Simulation summary

La2Ni3Si5 (space group Ibam)
functional: r²SCAN
electronic DOS at the Fermi energy: 0.30 per eV per atom

ordered ScIn₀.₂Ga₀.₈ (space group P4/mmm, No. 123)
functional: r²SCAN
electronic DOS at the Fermi energy: 0.39 per eV per atom

Ru₃W (space group I4/mmm, No. 139)
functional: r²SCAN
electronic DOS at the Fermi energy: 0.77 per eV per atom

Ca2AgSn (space group Fm-3m)
functional: r²SCAN
electronic DOS at the Fermi energy: 0.50 per eV per atom

SnAl₃Pt₄La₂ (space group P4̄m2, No. 115)
functional: r²SCAN
electronic DOS at the Fermi energy: 0.52 per eV per atom

Ni₆Sc₂C (space group P4/mmm, No. 123)
functional: r²SCAN
electronic DOS at the Fermi energy: 0.64 per eV per atom

TlMgAcH (space group P4/nmm, No. 129)
functional: r²SCAN
electronic DOS at the Fermi energy: 0.39 per eV per atom

MgPd4Pt4 (space group I4/mmm)
functional: r²SCAN
electronic DOS at the Fermi energy: 1.06 per eV per atom

AlZn₆PdBa₂ (space group R3̄m, No. 166)
functional: r²SCAN
electronic DOS at the Fermi energy: 0.48 per eV per atom

Pt₅As (space group C2/m, No. 12)
functional: r²SCAN
electronic DOS at the Fermi energy: 0.66 per eV per atom

InAg₅Mg₇ (space group Imm2, No. 44)
functional: r²SCAN
electronic DOS at the Fermi energy: 0.24 per eV per atom

MoCr₃Rb₂F₁₂ (space group C2/m, No. 12)
functional: r2SCAN+U
electronic DOS at the Fermi energy: 0.052 per eV per atom

Ga₄Au₂Hf₃ (space group C2/m, No. 12)
functional: r²SCAN
electronic DOS at the Fermi energy: 0.40 per eV per atom

MoTaTi₂ (space group Immm, No. 71)
functional: r²SCAN
electronic DOS at the Fermi energy: 1.10 per eV per atom

CuIrTi₂ (space group P4/mmm, No. 123)
functional: r²SCAN
electronic DOS at the Fermi energy: 0.85 per eV per atom

Ta₅Zr (space group Cmmm, No. 65)
functional: r²SCAN
electronic DOS at the Fermi energy: 1.46 per eV per atom

CaGa4Al2 (space group Cmcm)
functional: r²SCAN
electronic DOS at the Fermi energy: 0.30 per eV per atom

InPd₇Te₂ (space group I4/mmm, No. 139)
functional: r²SCAN
electronic DOS at the Fermi energy: 0.46 per eV per atom

Zn₄Mn₁₂CN₃ (space group P4/mmm, No. 123)
functional: r²SCAN
electronic DOS at the Fermi energy: 0.41 per eV per atom

Al₅NiCo₄ (space group P4/mmm, No. 123)
functional: r²SCAN
electronic DOS at the Fermi energy: 0.30 per eV per atom

Sc2Ti2BiSb (space group I4mm)
functional: r²SCAN
electronic DOS at the Fermi energy: 0.64 per eV per atom

SnRh₅Ti₂ (space group Pbam, No. 55)
functional: r²SCAN
electronic DOS at the Fermi energy: 0.38 per eV per atom

Ba2Zn3In2 (space group C2/m)
functional: r²SCAN
electronic DOS at the Fermi energy: 0.74 per eV per atom

In₃Te (space group Pmmn, No. 59)
functional: r2SCAN+rVV10
electronic DOS at the Fermi energy: 0.36 per eV per atom

CuCo (space group R3̄m, No. 166)
functional: r²SCAN
electronic DOS at the Fermi energy: 0.46 per eV per atom

Zn₃AgPt₄Sr₂ (space group P4̄m2, No. 115)
functional: r²SCAN
electronic DOS at the Fermi energy: 0.20 per eV per atom

Ga₂ZnMn₃ (space group P4/mmm, No. 123)
functional: r²SCAN
electronic DOS at the Fermi energy: 0.47 per eV per atom

Sn₃Pd₅Ba (space group Cmcm, No. 63)
functional: r²SCAN
electronic DOS at the Fermi energy: 0.40 per eV per atom

CrPd9Al2 (space group P4/mmm)
functional: r²SCAN
electronic DOS at the Fermi energy: 0.75 per eV per atom

ordered Sr₀.₅Ca₀.₅Mg₂ (space group F4̄3m, No. 216)
functional: r²SCAN
electronic DOS at the Fermi energy: 0.71 per eV per atom

Au₂RhCa₄ (space group R3̄m, No. 166)
functional: r²SCAN
electronic DOS at the Fermi energy: 0.39 per eV per atom

Ga₄MgY₅ (space group P4/mmm, No. 123)
functional: r²SCAN
electronic DOS at the Fermi energy: 0.47 per eV per atom